Formula & System & Method & Remark & Result \\
\hline
Si3≡C• + NH$_2$ near the polar-face SiO$_2$/4H-SiC interface & 1.0 Å into the 4H-SiC from interface 2, the C face, (000-1), of 4H-SiC against SiO2 & HSE06 hybrid DFT & one site in one model; the site was built around H, so may be tight; a lower structure may be missing; its depth differs with its charge; not checked against measurements & passivation reaction energy (negative if exothermic) exchanging atoms with N2 molecules and H2 molecules (Fermi level at mid-gap of 4H-SiC) -0.90 eV; ΔE$_r$ of passivation by NH$_3$ releasing 1/2 H$_2$ (ΔE$_r$ < 0 exothermic), E$_F$ = midgap of 4H-SiC 0.21 eV \\
V_O with NH added near the interface of o-Hf$_{0.5}$Zr$_{0.5}$O$_2$(100) on a-Al$_2$O$_3$ & 0.0 Å into the amorphous Al2O3 from interface 1 & HSE06 hybrid DFT & one site in one model; a lower structure may be missing; not checked against measurements & passivation reaction energy (negative if exothermic) exchanging atoms with N2 molecules and H2 molecules (Fermi level at mid-gap of orthorhombic Hf0.5Zr0.5O2) 0.10 eV; passivation reaction energy (negative if exothermic) from NH3, releasing H2 (Fermi level at mid-gap of orthorhombic Hf0.5Zr0.5O2) 1.22 eV \\
O vacancy with added NH near the interface of SiO2 on Si(001) (model 2) & 0.2 Å into the amorphous SiO2 from interface 1 & HSE06 hybrid DFT & one site in one model; not checked against measurements & passivation reaction energy (negative if exothermic) exchanging atoms with N$_2$ molecules and H$_2$ molecules at a Fermi level at mid-gap of Si -2.84 eV; passivation energy E$_{pass}$ (NH$_3$ in, H$_2$ out, negative = exothermic) at midgap Fermi level of Si -1.73 eV \\
an O vacancy with added NH near the interface of amorphous SiO2 on amorphous InGaZnO4 (model 2) & 2.3 Å into the amorphous InGaZnO4 from interface 1 & HISS & one site in one model; the defect moves or rebonds away from this site; an unsure charge correction; a lower structure may be missing; the passivant doesn't stay bonded at the defect; includes a wider rearrangement of the stack; not checked against measurements & defect passivation energy versus isolated N$_2$ and H$_2$ molecules, negative if exothermic, E$_F$ at mid-gap of amorphous InGaZnO$_4$ 1.03 eV; passivation reaction energy (negative if exothermic) from NH$_3$, releasing H$_2$, Fermi level at mid-gap of amorphous InGaZnO$_4$ 2.25 eV \\